{"formula": "beta-Si3N4", "case": "phosphorus–carbon complex (P_Si–C_Si), charge state -1", "xc": "r²SCAN", "remark": "such values missed their lab check", "initial-state N 1s binding-energy shift from the perfect crystal (one atom 1.4 Å from the defect's centre) [eV]": -1.69, "initial-state N 1s binding-energy shift from the perfect crystal (one atom 1.9 Å from the defect's centre, the lower in value of 2 sorts there) [eV]": -0.18, "initial-state N 1s binding-energy shift from the perfect crystal (one atom 1.9 Å from the defect's centre, the higher in value of 2 sorts there) [eV]": -0.05, "initial-state N 1s binding-energy shift from the perfect crystal (mean over 2 atoms 2.4 Å from the defect's centre) [eV]": 0.30, "initial-state N 1s binding-energy shift from the perfect crystal (one atom 2.7 Å from the defect's centre) [eV]": -0.74, "initial-state Si 2p binding-energy shift from the perfect crystal (one atom 2.9 Å from the defect's centre) [eV]": -0.87}
{"formula": "hexagonal BN", "case": "nitrogen–boron divacancy (V_N–V_B), defect charge 0, lattice constants taken from experiment", "xc": "r²SCAN", "remark": "such values missed their lab check", "initial-state N 1s binding-energy shift from the perfect crystal (one atom 1.8 Å from the defect's centre, the lower in value of 2 sorts there) [eV]": 1.77, "initial-state N 1s binding-energy shift from the perfect crystal (one atom 1.8 Å from the defect's centre, the higher in value of 2 sorts there) [eV]": 1.83, "initial-state N 1s binding-energy shift from the perfect crystal (mean over 2 atoms 2.3 Å from the defect's centre) [eV]": 0.52, "initial-state N 1s binding-energy shift from the perfect crystal (mean over 2 atoms 3.2 Å from the defect's centre) [eV]": -0.22, "initial-state N 1s binding-energy shift from the perfect crystal (one atom 3.8 Å from the defect's centre) [eV]": -0.43}
{"formula": "wurtzite AlN", "sg": "P6_3mc, no. 186", "case": "carbon-for-aluminum substitution, charge state -1", "xc": "r²SCAN", "remark": "such values missed their lab check", "initial-state N 1s binding-energy shift from the perfect crystal (mean over 2 atoms 1.6 Å from the defect's centre, the lower in value of 2 sorts there) [eV]": 0.39, "initial-state N 1s binding-energy shift from the perfect crystal (one atom 1.6 Å from the defect's centre, the higher in value of 2 sorts there) [eV]": 0.55, "initial-state N 1s binding-energy shift from the perfect crystal (one atom 2.9 Å from the defect's centre, the lower in value of 2 sorts there) [eV]": -0.75, "initial-state N 1s binding-energy shift from the perfect crystal (mean over 2 atoms 2.9 Å from the defect's centre, the higher in value of 2 sorts there) [eV]": -0.53, "initial-state N 1s binding-energy shift from the perfect crystal (one atom 3.1 Å from the defect's centre) [eV]": -2.07, "initial-state N 1s binding-energy shift from the perfect crystal (one atom 3.5 Å from the defect's centre) [eV]": -0.61}
{"formula": "sinoite (Si2N2O)", "case": "nitrogen–boron complex (N_O–B_Si), charge state +2", "xc": "r²SCAN", "remark": "such values missed their lab check; the ground state's spin is unsure", "initial-state N 1s binding-energy shift from the perfect crystal (one atom 0.8 Å from the defect's centre) [eV]": 4.36, "initial-state N 1s binding-energy shift from the perfect crystal (one atom 2.0 Å from the defect's centre, the lower in value of 2 sorts there) [eV]": 1.98, "initial-state N 1s binding-energy shift from the perfect crystal (one atom 2.0 Å from the defect's centre, the higher in value of 2 sorts there) [eV]": 4.43, "initial-state N 1s binding-energy shift from the perfect crystal (one atom 2.1 Å from the defect's centre) [eV]": 1.66, "initial-state O 1s binding-energy shift from the perfect crystal (one atom 3.3 Å from the defect's centre) [eV]": 1.35, "initial-state N 1s binding-energy shift from the perfect crystal (one atom 3.4 Å from the defect's centre) [eV]": 0.98}